Calculated properties

monoclinic B4C (boron carbide) [No. 8], hydrogen on the carbon site, on the 2a site with 4 B neighbours at a mean 1.56 Å by G0W0@r²SCAN + r²SCAN relaxation energies (remark: the host's gap may be too narrow; not converged with the cell's size; not checked against measurements) → transition level above valence band (+1/0) 0.48 eV, transition level above valence band (0/-1) 1.00 eV